Simulation summary

interstitial H near the interface of Si3N4 on the polar faces of Al0.25Ga0.75N, 5.7 Å into the amorphous Si3N4 from interface 2, the N face, (000-1), of Al0.25Ga0.75N against Si3N4, bonded to 1 N at charge +1, bonded to 1 Si at charge -1 / r2SCAN meta-GGA (remark: one site in one model; one charge is only metastable; its rebonding leaves an atom further out short of a bond; the defect moves or rebonds away from this site; the H stays a proton, with its electrons on the stack's own atoms; its depth differs with its charge; the same calculation in HSE06 missed its lab check) / defect transition level (0/-1) above EV of Al0.25Ga0.75N: 0.29 eV